DFT-r2SCAN predicts that SrLaAu2 (P4/mmm) has a density of electronic states at εF of 0.78 per eV per atom.

DFT-r2SCAN gives Zr4Mo2C3P3 (C2/c) a density of electronic states at εF of 0.29 per eV per atom.

DFT-r2SCAN gives LiMg2In3 (Cmmm) a density of electronic states at εF of 0.32 per eV per atom.

DFT-r2SCAN predicts that NbNi2Zn (Fm-3m) has a density of electronic states at εF of 0.96 per eV per atom.

DFT-r2SCAN gives Sr2Pd4CuGa3 (P-4m2) a density of electronic states at εF of 0.48 per eV per atom.

DFT-r2SCAN gives LaPd5Sn2 (Immm) a density of electronic states at εF of 0.60 per eV per atom.

DFT-r2SCAN predicts that Mg2PdSn2 (C2/m) has a density of electronic states at εF of 0.27 per eV per atom.

DFT-r2SCAN gives Y3Rh2Ga3 (Cmcm) a density of electronic states at εF of 0.56 per eV per atom.

DFT-r2SCAN gives PdAuGa3 (Immm) a density of electronic states at εF of 0.31 per eV per atom.

DFT-r2SCAN predicts that MgCrNi6 (P4/mmm) has a density of electronic states at εF of 0.96 per eV per atom.

DFT-r2SCAN gives SmNiP (P6_3/mmc) a density of electronic states at εF of 0.56 per eV per atom.

DFT-r2SCAN predicts that La6Pd2Al (Immm) has a density of electronic states at εF of 0.89 per eV per atom.

DFT-r2SCAN predicts that Y4SnAsS2 (Imma) has a density of electronic states at εF of 0.29 per eV per atom.

DFT-r2SCAN gives NiPd2 (Pnma) a density of electronic states at εF of 0.71 per eV per atom.

DFT-r2SCAN predicts that Lu3Ru2Pd (P4/mmm) has a density of electronic states at εF of 0.35 per eV per atom.

DFT-r2SCAN gives Ba2Pd4SbAs3 (P-4m2) a density of electronic states at εF of 0.54 per eV per atom.

DFT-r2SCAN predicts that MgPdSn (P-62m) has a density of electronic states at εF of 0.28 per eV per atom.

r2SCAN+U predicts that Cu6CoO8 (Fm-3m) has a density of electronic states at εF of 0.23 per eV per atom.

DFT-r2SCAN gives ThRu3C (Pm-3m) a density of electronic states at εF of 0.38 per eV per atom.

r2SCAN+rVV10 predicts that In2Nb3S6 (R32) has a density of electronic states at εF of 0.27 per eV per atom.

DFT-r2SCAN predicts that IrVO5 (C2/c) has a density of electronic states at εF of 0.11 per eV per atom.

DFT-r2SCAN predicts that ordered BaGa1.5Al0.5 (Cm) has a density of electronic states at εF of 0.13 per eV per atom.

DFT-r2SCAN gives La2ON (P-3m1) a density of electronic states at εF of 0.44 per eV per atom.

DFT-r2SCAN predicts that Rh2ZnGa (Fm-3m) has a density of electronic states at εF of 0.27 per eV per atom.